According to DD-PBE0 on HSE06 geometries, a defect pair of C-site O and Si-site Sc (O$_{C}$–Sc$_{Si}$) in 4H-SiC (P6$_{3}$mc) (4H polytype, charge 0, spin 1/2, on the hexagonal site of C and the quasi-cubic site of Si, about C1 symmetry, nucleus: Si with 3 C at 1.86 to 1.87 Å, with the most spin) (remark: the isotropic part lacks core polarization) has a Fermi-contact hyperfine coupling a for silicon-29 of -319 MHz and an anisotropic HF interaction constant b for ²⁹Si (defined by A∥ = a + 2b) of -58.1 MHz.

According to DD-PBE0 on HSE06 geometries, a defect pair of a substitutional B dopant and a substitutional Se dopant (B$_{Si}$–Se$_{Si}$) in Si-I (charge 0, spin 1/2, about Cs symmetry, nucleus: Si with 4 Si at 2.36 to 2.37 Å, 8.09 Å from the atom with the most spin) (remark: probably depends on the cell's size; the isotropic part lacks core polarization) has a Fermi-contact hyperfine coupling a for silicon-29 of -14.0 MHz and an anisotropic HF interaction constant b for ²⁹Si (defined by A∥ = a + 2b) of -0.34 MHz.

According to HSE06, a defect pair of Si-site Zr and a Na interstitial defect (Zr$_{Si}$–Na$_{i}$) in alpha-quartz SiO$_{2}$ (P3$_{2}$21) (charge 0, spin 1/2, about C1 symmetry, nucleus: Si with 4 O at 1.58 to 1.63 Å, 3.32 Å from the atom with the most spin) (remark: this charge is never the stable one; the isotropic part lacks core polarization) has a Fermi-contact hyperfine coupling a for silicon-29 of -8.24 MHz and an anisotropic HF interaction constant b for ²⁹Si (defined by A∥ = a + 2b) of -0.71 MHz.

According to DD-PBE0 on HSE06 geometries, a defect pair of a Si-on-N antisite defect and Si-site Ti (Si$_{N}$–Ti$_{Si}$) in β-Si$_{3}$N$_{4}$ (P6$_{3}$/m) (charge +3, spin 1, on the N site with 3 Si at a mean 1.74 Å, about Cs symmetry, nucleus: Si with 4 N at 1.70 to 1.79 Å, 3.13 Å from the atom with the most spin, mean of 2 alike) (remark: the isotropic part lacks core polarization) has a Fermi-contact hyperfine coupling a for silicon-29 of -2.04 MHz and an anisotropic HF interaction constant b for ²⁹Si (defined by A∥ = a + 2b) of -0.45 MHz.